DFT results

Crystal & Symmetry & Method & Result \\
\hline
tetragonal yttrium zirconium silicide (YZr2Si2) & P4/mbm & r2SCAN & field gradient Vzz (Y) 6.59 ×10²¹ V/m²; field gradient's asymmetry (Y) 0.00; field gradient Vzz (Zr) 7.00 ×10²¹ V/m²; field gradient's asymmetry (Zr) 0.22; quadrupole coupling size (Zr) 29.8 MHz; highest NQR line (Zr) 8.86 MHz \\
hexagonal titanium manganese telluride (Ti6MnTe2) & P-62m & r2SCAN & shear modulus 53.4 GPa; Young's modulus 138 GPa; Poisson ratio 0.30; density 6.25 g/cm³; hydrostatic bulk modulus 111 GPa; universal anisotropy index 0.42 \\
triclinic GdPSe2S2 & P-1 & r2SCAN+rVV10 & electrons per atom (filled shells, Gd 5d) 1.8; electrons per atom (filled shells, Gd 4f) 7.1; band centre from the valence band top (filled shells, Gd 4f) -4.52 eV; electrons per atom (filled shells, P 3p) 2.9; electrons per atom (filled shells, Se 4p) 4.4; band centre from the valence band top (filled shells, Se 4p) -2.00 eV \\
Zn4FeSe5 & R3m & r2SCAN & electron density of states mass 12 m_e; effective density of conduction states at 300 K 1e+21 per cm³; distance to the next conduction band of its spin 0.00 eV; hole mass 5.4 m_e; hole density of states mass 3.9 m_e; effective density of valence states at 300 K 1.9e+20 per cm³ \\
orthorhombic potassium gallium chloride (KGaCl4) & Pnna & r2SCAN+rVV10 & gap slope with pressure 32.3 meV/GPa; calculated gap slope with log volume -0.45 eV; calculated least direct gap slope with log volume -0.45 eV; hydrostatic bulk modulus 14.0 GPa \\
tetragonal Ag2MnAsS4 & I-4 & r2SCAN & magnetic moment 0.5 μB/atom \\
tetragonal lanthanum platinum telluride (La2Pt2Te) & I4/mmm & r2SCAN+rVV10 & volume 26 Å³/atom \\
triclinic cesium gold iodide (CsAuI6) & P-1 & r2SCAN+rVV10 & electron density of states mass 2.4 m_e; effective density of conduction states at 300 K 9.2e+19 per cm³; distance to the next conduction band 0.79 eV; hole mass 1.5 m_e; hole density of states mass 1.8 m_e; effective density of valence states at 300 K 6.2e+19 per cm³ \\
orthorhombic gold tin antimonide (Au14SnSb) & Amm2 & r2SCAN & electrons per atom (filled shells, Au 5d) 9.7; band centre from the Fermi level (filled shells, Au 5d) -4.34 eV; electrons per atom (filled shells, Sn 5s) 1.7; band centre from the Fermi level (filled shells, Sn 5s) -7.22 eV; electrons per atom (filled shells, Sn 5p) 2.7; band centre from the Fermi level (filled shells, Sn 5p) -3.62 eV \\
Ti3SiC & Pnma & r2SCAN & elastic constant (C11) 275 GPa; elastic constant (C12) 127 GPa; elastic constant (C13) 81.3 GPa; elastic constant (C22) 275 GPa; elastic constant (C23) 110 GPa; elastic constant (C33) 334 GPa \\
CaInGaSn & Pmmm & r2SCAN & reflectance (450 nm) 76 %; reflectance (550 nm) 77 %; reflectance (633 nm) 79 %; reflectance (650 nm) 79 % \\
monoclinic CuAl intermetallic & Cm & r2SCAN & reflectance (450 nm) 74 %; reflectance (550 nm) 73 %; reflectance (633 nm) 73 %; reflectance (650 nm) 73 % \\